Q: What does B3LYP-D4/C-PCM with no outer waters give for aqueous [Ba(OH)(H2O)7]⁺ (dodecahedral, singlet)?
A: The length of the Ba–O(H) bond is 2.640 Å, the shortest bond distance between barium and an aqua ligand is 2.803 Å and the maximum Ba–O distance to coordinated water is 3.021 Å.